[r2SCAN+rVV10] monoclinic lithium bitartrate (C4H5LiO6) in P2_1: stiffness coefficient c44 = 10.7 GPa, stiffness coefficient c55 = 27.8 GPa, stiffness coefficient c66 = 8.5 GPa, stiffness coefficient c15 = -5.7 GPa, stiffness coefficient c25 = -5.4 GPa, stiffness coefficient c35 = 20.6 GPa
[r²SCAN] CaCu2AlS4 in I-42m: density of states at the Fermi level = 0.33 per eV per atom
[r2SCAN+rVV10] monoclinic NbBaK5P4 in Cc: conduction-band effective mass along b = 2.4 m_0, electron effective mass at 17° from the normal to the ab plane = 3.0 m_0, m_e* (17° from [100]) = 3.9 m_0
[r²SCAN] orthorhombic Ti2PdBa4O10 in Cmce: m_e* = 2.80 m_0
[r²SCAN] hexagonal Sn3IrRh2La3 in P-62m: La 5d PDOS at E_F (states/eV/La atom) = 0.85, La 4f PDOS at E_F (states/eV/La atom) = 0.11, Rh 4d PDOS at E_F (states/eV/Rh atom) = 0.55, Ir 5d PDOS at E_F (states/eV/Ir atom) = 0.52, Sn 5s PDOS at E_F (states/eV/Sn atom) = 0.025, Sn 5p PDOS at E_F (states/eV/Sn atom) = 0.67
[r²SCAN] orthorhombic ordered Ba0.5Sr0.5Ag5 in Pmmm: CIELAB lightness L* = 90, a* (CIELAB colour) = 0.00, yellowness (b*) = 5, metric chroma C*_ab = 5
[r²SCAN] hexagonal Ag2PdF in P-6m2: unscreened intraband plasma energy = 4.20 eV, minimum unscreened plasma energy over polarizations = 1.82 eV, solar absorptivity of the opaque material = 52 %, luminous transmittance of a 10 nm thick film = 47 %, hyperbolic window width = 0.59 eV, average interband ε₂ between 800 and 2500 nm = 8.3
[r2SCAN+U] monoclinic RhCoAc2O6 in P2_1/c: local magnetic moment on Co = 2.60 μB, local magnetic moment on Rh = 0.57 μB
[r²SCAN] monoclinic V2CaCs2O7 in P2_1/c: m_e* (2° from [100]) = 13 m_0, conduction-band effective mass along b = 18 m_0, electron effective mass at 2° from the normal to the ab plane = 40 m_0
[r²SCAN] Ca2YAu2 in P4/mbm: mean Bader atomic volume of calcium = 14.9 Å3, mean Bader atomic volume of yttrium = 27.2 Å3, mean Bader atomic volume of gold = 37.6 Å3
[r2SCAN+rVV10] trigonal Tl3K6Cl14 in P3: average volume per atom = 29.4 Å³/atom
[r2SCAN+rVV10] tetragonal ordered FeTe0.75S0.25 in P4mm: Pugh ratio (K/G) = 1.39, longitudinal wave velocity = 3.00 km s⁻¹, transverse elastic wave velocity v_t = 1.82 km s⁻¹, mean sound speed = 2.01 km s⁻¹, Debye characteristic temperature = 209 K, κ_L,min = 0.45 W m⁻¹ K⁻¹
[r²SCAN] tetragonal Pd4MnBa2As3 in P-4m2: Mn–Pd nearest-neighbor distance = 2.59 angstrom, Pd–As nearest-neighbor distance = 2.59 angstrom, Ba–Pd nearest-neighbor distance = 3.40 angstrom
[r²SCAN] hexagonal Ir3V in P6_3/mmc: E_form = -0.55 eV per atom
[r²SCAN] tetragonal Zn2PtPd in P4/mmm: unscreened intraband plasma energy = 7.32 eV, minimum unscreened plasma energy over polarizations = 6.43 eV, Q_LSP (−ε′/ε″) at 633 nm = 0.41, solar absorptivity of the opaque material = 33 %, luminous transmittance of a 10 nm thick film = 33 %, hyperbolic window width = 0.00 eV
[r2SCAN+rVV10 shifted to the HSE06 gap] Mg(O2)F2 in C2/m: photon energy hν at the 1 per micron onset of direct absorption = 4.68 eV, computed onset–gap separation (E_onset − E_gap) = 0.25 eV, photon energy hν at the 10 per micron onset of direct absorption = 5.10 eV, optical absorption coefficient for vertical transitions at a wavelength of 589 nm = 0.00 per μm, maximum theoretical PV efficiency for a 0.5-micrometer-thick absorber (direct absorption only) = 0.0 %
[r²SCAN] monoclinic Sn2IrLa4 in C2/m: stiffness coefficient c11 = 70.5 GPa, stiffness coefficient c12 = 35.7 GPa, stiffness coefficient c13 = 36.4 GPa, stiffness coefficient c22 = 91.4 GPa, stiffness coefficient c23 = 48.9 GPa, stiffness coefficient c33 = 99.7 GPa
[r2SCAN+U shifted to the HSE06 gap] monoclinic MnCu2Cl6 in P2_1/c: computed onset–gap separation (E_onset − E_gap) = 0.05 eV, photon energy hν at the 10 per micron onset of direct absorption = 1.83 eV, optical absorption coefficient for vertical transitions at a wavelength of 589 nm = 2.4 per μm, maximum theoretical PV efficiency for a 0.5-micrometer-thick absorber (direct absorption only) = 28.1 %
[r²SCAN] tetragonal SrCu4TiO17P4 in P42_12: energy separation to the next valence band of the same spin = 0.00 eV
[r2SCAN+U] orthorhombic CrMn2NaF8 in Cmmm: average volume per atom = 12.8 Å³/atom
[r2SCAN+rVV10] monoclinic VTeSe4 in C2/m: E_form = -0.41 eV per atom
[r2SCAN+U] tetragonal VMgLiF6 in P4_2nm: local magnetic moment on V = 1.54 μB
[r2SCAN+rVV10] monoclinic C13H9Cu2IN4 in P2_1/m: computed minimum direct energy gap = 1.42 eV, bandgap calculated with spin–orbit coupling (SOC) = 1.38 eV
[r²SCAN] orthorhombic Al4ZnSr3 in Pmmn: interband part of Im ε(ω) at a photon energy of 3 eV = 13, interband part of Im ε(ω) at a photon energy of 5 eV = 4.0
[r2SCAN+rVV10] orthorhombic Bi3Sr in Immm: average volume per atom = 32.3 Å³/atom
[r²SCAN] Ti6MoPd in I4/mmm: interband part of Im ε(ω) at a photon energy of 0.5 eV = 88, interband part of Im ε(ω) at a photon energy of 0.75 eV = 70, interband part of Im ε(ω) at a photon energy of 1 eV = 48, interband part of Im ε(ω) at a photon energy of 1.25 eV = 33, interband part of Im ε(ω) at a photon energy of 1.5 eV = 29, interband part of Im ε(ω) at a photon energy of 2 eV = 24
[r²SCAN] rhombohedral PtRh2Y4 in R-3m (remark: metallic, and in good metals electrons carry most of the heat): Pugh ratio (K/G) = 2.51, longitudinal wave velocity = 4.25 km s⁻¹, transverse elastic wave velocity v_t = 2.17 km s⁻¹, mean sound speed = 2.43 km s⁻¹, Debye characteristic temperature = 255 K, κ_L,min = 0.59 W m⁻¹ K⁻¹
[r2SCAN+rVV10] triclinic (C6H8N2)(C6Br2F4) in P-1: formation energy relative to the convex hull = 345 meV per atom, atomization energy per atom = 4.82 eV per atom, crystal density = 2.14 g cm⁻³
[r²SCAN] wurtzite manganese(II) selenide: electron effective mass m_n* (density of states) = 2.9 m_0, N_C (300 K) = 1.3e+20 cm^-3, CB1–CB2 separation within the CBM spin channel = 0.00 eV, hole effective mass = 1.4 m_0, valence-band density-of-states effective mass = 3.6 m_0, hole effective density of states (Nv) at 300 K = 1.7e+20 cm^-3
[r²SCAN] tetragonal Ga9Ru5Y2 in I4/mmm: stiffness coefficient c11 = 244 GPa, stiffness coefficient c12 = 110 GPa, stiffness coefficient c13 = 101 GPa, stiffness coefficient c33 = 254 GPa, stiffness coefficient c44 = 94.9 GPa, stiffness coefficient c66 = 101 GPa
[r²SCAN] orthorhombic Ga4Pd3Ca2 in Fmmm: reflectivity for light of wavelength 450 nm = 60 %, reflectivity for light of wavelength 550 nm = 65 %, reflectivity for light of wavelength 633 nm = 68 %, reflectivity for light of wavelength 650 nm = 69 %
[r²SCAN] orthorhombic Zn3La2 in Fdd2: electric field gradient V_zz at La = 9.52 ×10²¹ V/m², asymmetry parameter η of the La EFG tensor = 0.49, absolute value of eQV_zz/h at the lanthanum nucleus = 47.4 MHz, highest ν_NQR(La) = 9.92 MHz